Within PBE+D3, GeO6Si2 (C2) (remark: doubtful: it includes the strain energy of another functional's geometry) is found to have an E_mix (ref. SiO2 and GeO2, both P3221) of 10.75 meV/atom.
Within PBEsol, bcc molybdenum(001) (thickness t = 7.8 Å) is found to have a specific surface energy of 3.67 J m-2. Experiment gives Mo (bcc, Im-3m) a mean surface energy of 2.2 J/m².
A neutral missing germanium atom (VGe) (next to 1 Ge and 3 Sn) in ordered Sn0.25Ge0.75 (P6_3mc) (Sn-rich limit, 32-atom supercell) was studied in r2SCAN (remark: doubtful: it includes the strain energy of another functional's geometry), where its formation energy equals 1.75 eV.
CoFe3NiPt(11-20) (P3m1) (thickness t = 6.0 Å) was studied in LDA, where its DOS near EF (about ±0.2 eV) equals 1.012 states/eV per atom, its degree of spin polarisation around EF equals -53.00 % and its maximum local spin moment equals 2.710 Bohr magnetons.